- K2ClBr in R-3m, No. 166, under uniaxial strain of +3% in the [11-20] direction: SevenNet-l3i5+D3(BJ) (machine-learned potential) lowest optical phonon frequency at Γ (imaginary shown as negative) 82.20 cm^-1